First-principles data

[r2SCAN-D4/SMD//B3LYP-D4] aqueous H3PO4 attack on the In-O bond joining In(OH)2(H2O) and OGa(OH)2(H2O) in a cluster model of an In/Ga/Zn/Sn oxide like IGZO or ITO, 3 additional explicit water molecules, 1 M etchant, alternative to the lowest pathway found, incoming group binds to the metal first (remark: this method missed its lab check; the metal has fewer neighbors than in many solids, so may react far more easily than its film; the metal may hold too few waters; ωB97M-V's barriers on metals are below measured ones; forms with a further bridge, which can be much lower, were left out): Gibbs energy barrier at 25 °C (largest rise from the reactants or any minimum reached first) = 38.4 kJ/mol
[binary-encounter-Bethe (BEB) theory on G0W0 levels//ωB97X-D3(BJ)] gaseous LiBr, name: lithium bromide (remark: not checked against measurements): electron-impact ionization rate coefficient (Maxwellian electrons, kT = 2 eV) = 6.8e-16 m³/s, electron-impact ionization rate coefficient (Maxwellian electrons, kT = 3 eV) = 4.3e-15 m³/s, electron-impact ionization rate coefficient (Maxwellian electrons, kT = 5 eV) = 2.1e-14 m³/s, electron-impact ionization rate coefficient (Maxwellian electrons, kT = 10 eV) = 7.9e-14 m³/s
[hybrid DFT (HSE06)] alpha-GeSe in #62, bismuth-for-selenium substitution: distance from the Bi atom to its nearest neighbour, Ge (charge +1) = 2.75 Å, displacement of the Bi atom from the lattice site (charge +1) = 0.41 Å, distance from the Bi atom to its nearest neighbour, Ge (charge 0) = 2.75 Å, displacement of the Bi atom from the lattice site (charge 0) = 0.11 Å, distance from the Bi atom to its nearest neighbour, Ge (charge -1) = 2.73 Å, displacement of the Bi atom from the lattice site (charge -1) = 0.20 Å
[HSE06 on r2SCAN geometries] a-InZnO (In:Zn = 5:1), O atom (bonded to 3 In and 1 Zn at 1.98 to 2.32 Å), defect-free quenched configuration #5 (remark: such values missed their lab check; a learned potential made the glass): quadrupole coupling C_Q of ¹⁷O = 1.98 MHz